Simulation summary

compound, space group, system, method, lowest optical phonon at the zone centre (negative if imaginary) [cm⁻¹]
BaPt2As, #122, at 0.5 GPa, PBEsol, 10.86
MgIr3, Imm2, -, r2SCAN, 121.0
1T-HfS2, #164, at 1 GPa, HSE06+D3(BJ), 170.1
ScPdSi, #194, -, PET-MAD-S 1.6 (machine-learned potential), -92.36